Relaxed structures from a DFT study of a free-standing 4 nm thick (111) film of Co (Fm-3m); 20 atomic layers

They can include metastable forms, forms that only their symmetry keeps from distorting, and reference structures, such as a clean host or a free molecule. Many lattices were held, and may come from another functional.

A film (20 Co atoms, net moment 32.2 μB), relaxed in PBEsol:
20
Lattice="2.4482 0 0 1.2241 2.1202 0 0 0 53" pbc="T T F"
Co 1.224 0.707 7.543
Co 0 0 9.479
Co 2.448 1.413 11.515
Co 1.224 0.707 13.498
Co 0 0 15.508
Co 2.448 1.413 17.501
Co 1.224 0.707 19.506
Co 0 0 21.501
Co 2.448 1.413 23.503
Co 1.224 0.707 25.5
Co 0 0 27.5
Co 2.448 1.413 29.497
Co 1.224 0.707 31.499
Co 0 0 33.494
Co 2.448 1.413 35.499
Co 1.224 0.707 37.492
Co 0 0 39.502
Co 2.448 1.413 41.485
Co 1.224 0.707 43.521
Co 0 0 45.457
